KNaYScTe4 (P2/m) by HSE06 -> largest normal-mode wavenumber at the simulation cell's Brillouin-zone center 222.7 cm-1, K2YScTe4–Na2YScTe4 mixing energy (P2/m endmembers as reference) 21.74 meV atom⁻¹
Al2CrN3 (C2/m) by r2SCAN -> largest normal-mode wavenumber at the simulation cell's Brillouin-zone center 755.4 cm-1, largest single-site spin moment (m_max) 2.491 Bohr magnetons